DFT results

crystal  symmetry  case  method  largest shift of a host atom [Å]
trigonal ordered GaTe₀.₂₅Se₀.₂₅S₀.₅  P3m1  neutral Te interstitial (Teᵢ), supercell size: 32 atoms  PBE+D3(BJ)  1.496
rhombohedral germanium selenide  -  neutral interstitial O atom (Oᵢ), supercell size: 32 atoms  DFT (PBE)  0.841
tetragonal CsMnSb  P4/nmm  neutral Mn interstitial (Mnᵢ), supercell size: 24 atoms  DFT (PBEsol)  0.600
lonsdaleite (carbon)  P6₃/mmc  neutral interstitial F atom (Fᵢ), supercell size: 72 atoms  DFT (r2SCAN)  0.531
cubic CaF₂ (calcium fluoride)  Fm3̄m  neutral F interstitial (Fᵢ), supercell size: 24 atoms  DFT (PBEsol)  0.083
trigonal TiSnS₃Se  P3m1  neutral S interstitial (Sᵢ), supercell size: 24 atoms  PBE+D3(BJ)  0.336
SnGe3Se2Te2  Pm  neutral O interstitial, 32-atom cell  rVV10  0.997
KNaLi6Pb2O8  P1  neutral Na interstitial, 36-atom cell  DFT (r2SCAN)  1.199
delta′-niobium nitride  -  neutral N interstitial (Nᵢ), supercell size: 36 atoms  DFT (PBEsol)  0.641
BCT-zinc oxide  -  neutral interstitial H atom (Hᵢ), supercell size: 32 atoms  DFT (PBE)  0.906
tetragonal Ba₂TiPbO₆  P4mm  neutral interstitial F atom (Fᵢ), supercell size: 30 atoms  DFT (r2SCAN)  1.897
ZrO2  P42/nmc  neutral O interstitial, 24-atom cell  DFT (PBEsol)  1.183